Calculated properties

According to HSE06 hybrid DFT, ZnGa2SiN4 (Pmn2_1, orthorhombic) has a computed energy gap of 4.11 eV. At the r2SCAN meta-GGA level, half-Heusler HfPdSn (F-43m) shows a density of 10.60 g/cm^3, a decomposition energy (negative if stable) of -172 meV per atom and a cohesive energy per atom of 5.35 eV atom⁻¹. At the r2SCAN meta-GGA level, the (211) surface of Nb4WReB4 (P4/m) shows a specific surface energy of 3.33 J/m^2. According to r2SCAN meta-GGA, Ra3(AsO4)2 (P-3m1, trigonal) has a cell volume per atom of 18.1 Å³/atom. At the r2SCAN+rVV10 level, K2SnTe5 (I4/mcm) shows a computed E_g^dir of 0.78 eV. According to r2SCAN meta-GGA, the (001) surface of Pd16B3 (C2/c) (remark: on the Pd4B side of (001), C next to Pd, O to B, at a higher saddle than the lowest, with the bond at 1.74 Å) has a TS energy for CO2 bond scission calculated with the r2SCAN meta-GGA of 0.62 eV. At the r2SCAN+U level, Lu2Co(SeO4)2(TeO3)2 (P-1, triclinic) shows a shear modulus G of 27 GPa and a Young's modulus (Y) of 67 GPa. At the r2SCAN meta-GGA level, TiW3N6 (P63/mcm) shows a net magnetization of 0.00 μB/atom. According to r2SCAN+rVV10, Ba2CeN2 (R-3m, rhombohedral) has a net magnetization of 0.00 μB/atom. At the DD-RSH-CAM with spin-orbit coupling level, Li4Sr4Ga3AlN8 (P1) shows a computed energy gap of 3.74 eV. According to r2SCAN meta-GGA, Sc6Ni8Zn15 (Fm-3m, cubic) has a computed energy gap of 0.00 eV. According to HSE06 hybrid DFT, RbTa2SbO8 (P2/c) has a computed energy gap of 4.28 eV.